Compound, Space group, Theory, Bulk modulus [GPa]
LaO(NO3), Pcca, r²SCAN+rVV10, 68
CaY2O4, "Fd-3m, #227", r2SCAN meta-GGA, 120
NaCaVO4, "Cmcm, #63", r2SCAN meta-GGA, 80
Zr4AlC2, "Cmcm, #63", r2SCAN meta-GGA, 152